Calculated properties

Formula  System  Theory  Remark  Isotropic part of the ²⁵Mg hyperfine tensor [MHz]  b(²⁵Mg) = (A∥ − a)/2 [MHz]
MgO  Co replacing Mg (Co_Mg), charge 0, spin 3/2, about D2h symmetry, nucleus: Mg with 6 O at 2.09 to 2.10 Å, 4.21 Å from the atom with the most spin, mean of 6 alike  HSE06  the isotropic part lacks core polarization  -0.55  -0.11
theta-Al2O3  defect pair of Mg replacing Al and Mg replacing Al (Mg_Al–Mg_Al), charge 0, spin 1, on the Al site with 6 O at a mean 1.93 Å and the Al site with 6 O at a mean 1.93 Å, about Ci symmetry, nucleus: Mg with 6 O at 1.96 to 2.13 Å, part of the defect, 2.13 Å from the atom with the most spin, mean of 2 alike  PBEsol on HSE06 geometries  the isotropic part lacks core polarization  0.90  -0.09